Calculated properties

crystal  space group  system  functional  electron effective mass m* [m_0]
K2HgSiTe4  #121  -0.75% [001] uniaxial strain  DFT-HSE06  0.33
C12H12N2S2  #2  3 GPa  r2SCAN+D3(BJ)  1.04